Computed values

## amorphous Ga-Zn-O with Ga:Zn = 5:1, Zn atom (neighbours O at 1.90, 1.96, 1.97, 2.13 and 2.29 Å; nearest metal Ga at 3.16 Å), quenched sample no. 2, free of defects
r²SCAN ΔSCF results
remark: not checked against measurements; a learned potential made the glass
core-level Zn 2p binding-energy shift (relative to its element's mean in the defect-free film): -0.45 eV

## Nb (Im-3m, #229), free-standing (111) nanofilm (thickness 0.67 nm), 7-layer slab
DFT (r2SCAN) results
remark: this method missed its lab check on elements' work functions; magnetic here, unlike the bulk, perhaps spuriously
work function: 3.62 eV

## gaseous Se(OH)2, name: dihydroxoselenium
ωB97M-V//ωB97X-D3(BJ) results
Se 4p share of the orbital emptied by vertical ionization: 86 %
O 2p share of the orbital emptied by vertical ionization: 10 %
root-mean-square radius of the orbital emptied by vertical ionization: 1.4 Å

## CHC adsorbed on Al/Sc-terminated Al3Sc(111) precovered with 13.8 N per nm², 1.16 nm² cell
rev-vdW-DF2 results
remark: the surface itself rearranges; the layer rearranges into a lower form than its reference; the layer is metastable
net Bader charge on the adsorbate: -0.87 e
work function change on adsorption: -0.31 eV
highest harmonic wavenumber of the adsorbate: 3316 cm-1

## CO adsorbate on W(110)
rev-vdW-DF2 results
remark: this method missed its lab check
adsorption energy (negative if bound): -2.05 eV
formation energy (against CH4(g), H2O(g) and H2(g)): 0.70 eV

## surface-hydroxylated m-HfO2(-111) (2.3 OH_t and 2.3 OH_br per nm²), C atom (bonded to N and 2 C; C-N 1.35 Å, C-C 1.40 to 1.41 Å) of intact adsorbed benzotriazole, adsorption density 0.76 nm⁻²
PBEsol ΔSCF on r²SCAN+rVV10 geometries results
remark: its lab check passed, but had no case like this
core-level C 1s binding energy (from the vacuum level of the adsorbate-free surface, calibrated to one measured line): 291.38 eV

## amorphous In-Ga-O with In:Ga = 1:5, Ga atom (bonded to 5 O; 2.50 Å from the defect) at interstitial H (charge -1; as a hydroxyl; nearest metals Ga at 2.5 Å, Ga at 2.5 Å, Ga at 2.7 Å, Ga at 3.0 Å and Ga at 3.1 Å)
DFT (r2SCAN) results
remark: not checked against measurements; a learned potential made the glass; metals trap two of the electrons, and in HSE06 such forms are almost never as stable as charge +1; includes a lasting rearrangement of the glass; without the cell's charged background, about 0.2 eV higher per unit of positive charge; with the core hole its sign may differ
initial-state Ga 1s binding-energy shift (relative to its element's mean in the defect-free film): 0.04 eV
initial-state Ga 1s binding-energy shift (relative to the same atom without the defect): 0.11 eV

## 6-atom Ir cluster on the Cu(100) surface, minimum-energy configuration found, non-reacted with the surface
DFT (PBEsol) results
remark: the same calculation in r2SCAN+rVV10 missed its lab check; a larger cell may hold a lower, longer shape; rests on an intact structure that is metastable against reacting with the surface
energy to split into adsorbed clusters of 3 and 3 atoms: 2.56 eV

## Si22C22O33H66 supercell representing low-k OSG (SiCOH) with one terminal methyl per Si, one Ne atom, at the saddle point of the hop through one cell's limiting aperture, centered 1.87 Å from the closest atom of the undeformed glass, nearest contact Ne–H 2.29 Å
r²SCAN+rVV10 results
remark: the glass is a bond-switching model; the gas only turns or shifts at the saddle
Bader charge of Ne: -0.03 e
largest displacement of an atom of the glass: 0.64 Å
strain energy of the glass: 0.07 eV

## ZnO (wurtzite), Ca content 25% of cation sites, cell and ions relaxed to zero stress, single Zn36Ca12O48 SQS cell
DFT (PBEsol) results
remark: not checked against measurements
longitudinal sound speed along c at open circuit: 5.81 km/s

## SnF4(001), reaction Sn* + 4 F* + 3 Hacac(g) → Sn vacancy + SnF(acac)3(g) + 3 HF(g) at a top Sn atom (originally bonded to 6 F), surface area of 1.65 nm² per cell
ωB97M-V//r²SCAN+rVV10 results
remark: r2SCAN+rVV10 missed its lab check on which materials etch
overall reaction energy per atom removed: 3.85 eV

## β-Ga2O3, C_{O} center, C1-symmetric configuration at the Ga (CN 4) and O (CN 3) positions, charge +4
DFT (r2SCAN) results
remark: further local modes may be missing
mean distance from C to 3 O neighbours (for the defect's C, 80-site cell, one k-point): 1.289 Å
net spin moment: 0 μB

## amorphous TiO2 with 4.1 OH/nm², reaction [C2H5O]* + MoO2Cl2 → Cl* + [C2H5O]MoO2Cl at a full inhibitor layer of ethanol (bound by EtOH + OH* → C2H5O* + H2O; 4.1 per nm²), less one molecule per cell,, A = 1.46 nm² per cell
ωB97M-V//r²SCAN+rVV10 results
remark: not checked against measurements; one patch of a glass that a learned potential made
reaction energy (from the separated reactants to the separated products): 0.07 eV

## gaseous SiCl3(NEt2), name: trichloro(diethylamino)silane
binary-encounter-Bethe (BEB) theory on Hartree-Fock orbitals with an ωB97M-V threshold results
remark: not checked against measurements
total electron-impact ionization cross section at 10 eV: 0.158 Å²
total electron-impact ionization cross section at 12 eV: 0.452 Å²
total electron-impact ionization cross section at 15 eV: 2.13 Å²
total electron-impact ionization cross section at 20 eV: 7.43 Å²
total electron-impact ionization cross section at 30 eV: 15.3 Å²
total electron-impact ionization cross section at 50 eV: 22.1 Å²

## wurtzite ZnO (P63mc), F on O's site next to a vacancy of Zn, charge 0, spin 1/2, about C1 symmetry, nucleus: F with 3 Zn at 2.04 to 2.06 Å, part of the defect, 3.65 Å from the atom with the most spin
hybrid DFT (HSE06) results
remark: in a test radical the isotropic part was over 25% off the all-electron value
isotropic ¹⁹F hyperfine coupling a: -1.15 MHz
axial ¹⁹F hyperfine coupling b (A∥ = a + 2b): 2.05 MHz

## anatase-phase TiO2 in which hafnium replaces 1 of the titanium atoms in 8 formula units, (001) film at +2% biaxial strain, space group P2, the ideal anatase cell's axes a ≤ b, single domain at 0 K and fixed strain
DFT-LDA results
remark: the same calculation in r2SCAN+rVV10 missed its lab check; the cell is polar, so this may be a frozen ferroelectric's response
permittivity between fields of ±1 MV/cm (normal to the film): 29.2
polarization induced by 1 MV/cm (normal to the film): 2.50 μC/cm²
energy density stored at 1 MV/cm (normal to the film): 1.25 J/cm³